According to r2SCAN+U, SrFeSn2O6 (P6_3/mcm) has a net magnetization of 0.0 μB per atom.